DFT results

crystal; space group; case; theory; remark; electron affinity [eV]; experimental value
magnesium hafnium titanium nitride Mg3Hf2TiN6; C2/m; (100) surface plane, 6.6 Å thick film; TASK; -; 2.0; -
(11-20)-oriented ordered Mg0.8Zn0.2Se surface; R3m; 6.2 Å thick film; N12-SX; -; 2.8; -
rubidium lithium tin chloride RbLiSnCl6; P312; (11-20) surface plane, 13.0 Å thick film; r²SCAN+D3(BJ); -; 4.9; -
YHBrI; R3m; two-dimensional crystal, 3 ML; HSEsol; doubtful; 3.0; -
(110)-oriented strontium pyrovanadate surface; C2/m; 5.9 Å thick film; DFT-HSE06; -; 2.2; -
cesium uranium gold telluride CsUAuTe3; Cmcm; (110) surface plane, 4.2 Å thick film; DFT-PBEsol; -; 3.5; -
ordered Hf0.5Zr0.5SSe; C2/m; two-dimensional crystal, 1 ML; HSE03; -; 5.0; -
silver cadmium aluminum sulfide AgCd2AlS4; I-42m; (100) surface plane, 5.7 Å thick film; HSE03; -; 4.4; -
(100)-oriented copper indium sulfide surface; Pnma; 12.8 Å thick film; DFT-r2SCAN; -; 4.8; CuInS2 (chalcopyrite, I-42d): electron affinity = 4.04 eV
cesium yttrium manganese bromide CsYMnBr6; P312; (11-20) surface plane, 7.0 Å thick film; HISS; -; 2.6; -
CdHg2Te3; Cc; (010) surface, 6.9 Å film; DFT-r2SCAN; -; 3.9; -
(100)-oriented ordered Ga0.8Al0.2As surface; I-4; 18.0 Å thick film; DFT-HSE06; -; 3.4; -
(100)-oriented ordered MgSn0.5Si0.5As2 surface; I-4; 15.0 Å thick film; DFT-r2SCAN; -; 3.7; -
ordered W0.5Mo0.5S1.5Se0.5; Cm; two-dimensional crystal, 1 ML; r²SCAN+D3(BJ); doubtful; 4.3; -
cesium silver cadmium telluride CsAgCdTe2; I-4m2; (100) surface plane, 4.6 Å thick film; DFT-r2SCAN; -; 3.0; -
thallium cadmium indium bromide TlCdInBr6; P312; (11-20) surface plane, 10.5 Å thick film; DFT-HSE06; -; 3.7; -
gold gallium selenide AuGaSe2; P42/m; (101) surface plane, 8.8 Å thick film; DFT-HSE06; -; 3.5; -
tin zinc telluride SnZnTe2; -; neutral Te vacancy defect (v_{Te}) (next to 3 Sn) in a sheet, 36 atoms/cell; HISS; doubtful; 5.2; -
zirconium titanium tin sulfide ZrTiSnS6; -; neutral Sn vacancy defect (v_{Sn}) in a sheet, 36 atoms/cell; HISS; -; 5.5; -
Al5As3Sb2; R3m; (11-20) surface, 4.1 Å film; DFT (LDA); -; 3.9; -
titanium manganese oxide TiMnO4; P2/c; (001) surface plane, 4.9 Å thick film; r²SCAN+rVV10; not the ground state; 5.9; -
cesium potassium silver antimonide Cs3K2AgSb2; R-3m; (11-20) surface plane, 9.3 Å thick film; DFT (LDA); -; 2.7; -
NbSeSI2; P-1; two-dimensional crystal, 2 ML; r²SCAN+D3(BJ); -; 3.8; -
Cd3STe2; P3m1; (11-20) surface, 8.9 Å film; WC; -; 3.9; -
barium strontium magnesium arsenide BaSrMgAs2; Cmc21; (100) surface plane, 9.0 Å thick film; DFT-HSE06; -; 2.6; -
(11-20)-oriented SrBaNCl surface; R3m; 3.9 Å thick film; r²SCAN+D4+SOC; -; 1.1; -
(11-20)-oriented ordered Cd0.2Hg0.6Zn0.2Te surface; R3m; 6.8 Å thick film; DFT-r2SCAN; -; 3.9; -
rubidium silver carbide RbAgC2; P4/mmm; (110) surface plane, 18.9 Å thick film; BLYP; -; 2.2; -
In3PAs2; Imm2; (100) surface, 4.3 Å film; WC; -; 3.5; -
KAg3Te2; C2/m; (110) surface, 8.6 Å film; DFT-r2SCAN; -; 3.0; -
calcium titanium tungsten oxide CaTi2WO8; C2/m; (100) surface plane, 10.5 Å thick film; DFT (LDA); -; 5.3; -
Fe2P2O7; P21/c; (010) surface, 14.7 Å film; DFT-HSE06; -; 2.4; -